Computed values

Compound; Case; Theory; Remark; Adsorbate-induced vacuum level shift relative to the adsorbate-free surface [eV]
hydroxylated α-Al₂O₃ (0001) facet with bridge-bonded OH at a surface concentration of 15.3/nm²; reacted HI (split into I (with no bond to the surface) and H (on O)), at a coverage of 0.73/nm²; r2SCAN on r2SCAN+rVV10 geometries; other products may be lower; 1.40
a-SiO₂ with OH coverage of 4.1 nm⁻²; intact adsorbed pyridine, at a coverage of 0.69/nm²; r2SCAN on r2SCAN+rVV10 geometries; "one small patch, and a learned potential made the glass; the surface is metastable, as it has a lower form"; -0.08
bare Si(100), with buckled dimers (p(2×2)); intact adsorbed CH3F, coverage 0.85 per nm²; r2SCAN on r2SCAN+rVV10 geometries; -; -0.47